crystal, system, method, remark, result
"silicon nitride Si-N scission by HF2⁻ with NH4⁺ (aqueous, cluster model Si(NHSiH3)(OH)2-NHSiH3)", "3 additional explicit water molecules, 1 M preassociated etchant, associative pathway", ωB97M-V/SMD//B3LYP-D4, this method missed its lab check; ωB97M-V's Si-N barriers are far below those from measured etch rates, "ΔG‡(25 °C, largest rise from reactants or any earlier minimum) 48.8 kJ mol⁻¹; per-bond log10 TST rate (rate in s⁻¹) for 1 M preassociated etchant at T = 25 °C 4.2"
aqueous cleavage of the Si-Sb bond of SiH2(OH)-SbH2 (a cluster model of antimony-doped silicon) by water (helped by NH3), "3 added explicit waters, c(etchant) = 1 mol/L, direct no-adduct path instead of the lowest path located", ωB97M-V/SMD//B3LYP-D4, this method missed its lab check, "ΔG‡(25 °C, largest rise from reactants or any earlier minimum) 58.4 kJ mol⁻¹"
Si–N bond cleavage in the silicon nitride cluster model Si(NH2)(OH)2-NH2 by F⁻ with NH4⁺ in aqueous solution, "3 additional explicit water molecules, 1 M preassociated etchant, alternative associative pathway, not the lowest path found", LC-ωPBE-D3(BJ)/SMD//B3LYP-D4, this method missed its lab check; ωB97M-V's Si-N barriers are far below those from measured etch rates, "ΔG‡(25 °C, largest rise from reactants or any earlier minimum) 52.0 kJ mol⁻¹"
Ge–O bond cleavage in GeF3-OGe(OH)3 (a cluster model of GeO2) by HF2⁻ in aqueous solution, "microsolvated by 3 extra waters, 1 mol/L etchant, associative route, not the most favorable path found", ωB97M-V/C-PCM//B3LYP-D4, "this method missed its lab check; rough, as a constrained structure stands in for a saddle", "ΔG‡(25 °C, largest rise from reactants or any earlier minimum) 57.5 kJ mol⁻¹"
wet-etch step in which aqueous HF2⁻ with NH4⁺ cleaves the Ge-Ge bond of Ge(OH)3-GeH3 (cluster model of Ge), "+3 explicit H2O, [preassociated etchant] = 1 M, direct path, no adduct, not the lowest found", PBE0-D3(BJ)/SMD//B3LYP-D4, this method missed its lab check; ωB97M-V's barriers for Ge and SiGe are far above those from measured etch rates, "ΔG‡(25 °C, largest rise from reactants or any earlier minimum) 146.2 kJ mol⁻¹"
"aqueous oxidation of the Si-H bond of Si-H at a corner of a ten-atom cage cut from silicon and capped with H, as on a (111) face (a cluster model of silicon) by ClO⁻", "+3 explicit H2O, 1 M etchant, 1-step oxidation, alternative to the lowest route found", ωB97M-V/SMD//B3LYP-D4, "this method missed its lab check; only the oxidant's O transfer was searched, and its Cl transfer may be much faster", "ΔG‡(25 °C, largest rise from reactants or any earlier minimum) 101.4 kJ mol⁻¹"
the aqueous cleavage of the Si-O bond of Si(OH)2F-OSi(OH)3 (a cluster model of SiO2) by HF, "6 further explicit waters, etchant at 1 mol/L, an alternative to the lowest path found, associative path", r2SCAN-D4/SMD//B3LYP-D4, this method missed its lab check, "ΔG‡(25 °C, largest rise from reactants or any earlier minimum) 30.9 kJ mol⁻¹"
aqueous oxidation of the Si-Sb bond of Si(OH)3-SbH2 (a cluster model of antimony-doped silicon) by peracetic acid, "3 further explicit waters, etchant at 1 mol/L, a second alternative to the lowest path found, multistep oxidation", r2SCAN-D4/SMD//B3LYP-D4, "this method missed its lab check; rough, as a constrained structure stands in for a saddle", "ΔG‡(25 °C, largest rise from reactants or any earlier minimum) 36.8 kJ mol⁻¹"
"aqueous MoO2(OH)-OMoO2OH + HF reaction (Mo–O cleavage, MoO3 cluster model)", "3 additional explicit water molecules, 1 M etchant, pathway in which the metal first binds the incoming group", ωB97M-V/SMD//B3LYP-D4, "this method missed its lab check; the metal has fewer neighbors than in many solids, so may react far more easily than its film; the metal may hold too few waters; ωB97M-V's barriers on metals are below measured ones; forms with a further bridge, which can be much lower, were left out", "ΔG‡(25 °C, largest rise from reactants or any earlier minimum) 37.8 kJ mol⁻¹; log10 of the Eyring rate constant per bond (s⁻¹) at 25 °C and 1 M etchant 6.2"
H3PO4-aided Si-O hydrolysis step in aqueous etching of Sn silicate (cluster model Si(OH)3-OSn(OH)3), "explicit solvation by 3 further H2O, 1 mol dm⁻³ etchant, by an associative mechanism", ωB97M-V/SMD//B3LYP-D4, "this method missed its lab check; the metal has fewer neighbors than in many solids, so may react far more easily than its film; the metal may hold too few waters; forms with a further bridge, which can be much lower, were left out", "ΔG‡(25 °C, largest rise from reactants or any earlier minimum) 68.9 kJ mol⁻¹; log10 of the Eyring rate constant per bond (s⁻¹) at 25 °C and 1 M etchant 0.7"
"aqueous Sn(OH)F2-OSn(OH)3 + H3PO4 reaction (Sn–O cleavage, SnO2 cluster model)", "3 additional explicit water molecules, 1 M etchant, pathway in which the metal first binds the incoming group", ωB97M-V/SMD//B3LYP-D4, "this method missed its lab check; rough, as its top isn't a saddle; the metal has fewer neighbors than in many solids, so may react far more easily than its film; the metal may hold too few waters; ωB97M-V's barriers on metals are below measured ones; forms with a further bridge, which can be much lower, were left out", "ΔG‡(25 °C, largest rise from reactants or any earlier minimum) 50.2 kJ mol⁻¹; log10 of the Eyring rate constant per bond (s⁻¹) at 25 °C and 1 M etchant 4.0"
Si–N scission of a water-solvated silicon nitride cluster (SiF3-NHSi(NH2)3) by HF in combination with the H3O⁺ cation, "3 additional explicit water molecules, 1 M preassociated etchant, associative pathway", ωB97M-V/SMD//B3LYP-D4, this method missed its lab check; ωB97M-V's Si-N barriers are far below those from measured etch rates, "ΔG‡(25 °C, largest rise from reactants or any earlier minimum) 42.6 kJ mol⁻¹; per-bond log10 TST rate (rate in s⁻¹) for 1 M preassociated etchant at T = 25 °C 5.3"